Calculated properties

We ran ωB97M-V/C-PCM//B3LYP-D4 on the aqueous-phase reaction between HCl and Ge(OH)3(NHGeF3) forming GeF3Cl and Ge(OH)3(NH2) (undissociated molecules at 1 mol/L in pure water, no explicit solvent) (remark: checked against only a few measurements) and found that its ΔrG(25 °C) is -14.9 kJ mol⁻¹.
We ran r2SCAN molecular dynamics on the As PKA in AlAs (aluminium arsenide) (F-43m) (bonded to 4 Al, 144-atom cell at 0 K, kicked about 3° off [-1-1-1], 3° from pointing at a bonded neighbour, on a line that passes 0.1 Å from the Al atom 2.5 Å ahead, one trajectory after a recoil of 11.9 eV) and found that its primary knock-on atom (PKA) kinetic energy Ek at a simulation time of 7.12 fs is 10.68 eV, its primary knock-on atom (PKA) kinetic energy Ek at a simulation time of 9.26 fs is 9.69 eV, its primary knock-on atom (PKA) kinetic energy Ek at a simulation time of 13.95 fs is 6.64 eV, its primary knock-on atom (PKA) kinetic energy Ek at a simulation time of 19.43 fs is 3.24 eV, its primary knock-on atom (PKA) kinetic energy Ek at a simulation time of 26.92 fs is 1.16 eV and its primary knock-on atom (PKA) kinetic energy Ek at a simulation time of 40.55 fs is 0.22 eV.
We ran PBEsol on rescaled r2SCAN geometries on an added fluorine atom in amorphous Ru70Ta30 (in one cell, at the highest saddle of the easiest endless path, with nearby atoms Ru 2.10, Ru 2.19, Ru 2.40, Ta 2.45, Ta 2.46, Ru 2.54 Å away, without zero-point energy) (remark: not checked against measurements; a most stable site has a host atom moved to another place, and a lower one may have been missed; for H in metallic glasses such barriers are mostly above the measured ones; a learned potential made the glass) and found that its diffusion energy barrier is 2.21 eV.
When rs-GaN doped with 18.8 cat.% Mg and compensated by V_N on 6.25% of the N sites (stress-free, one quasi-random Ga39Mg9N45 cell) is calculated with PBEsol (remark: the same calculation in r2SCAN+rVV10 missed its lab check), the relative energy with respect to the wurtzite phase is 422.4 meV per formula unit.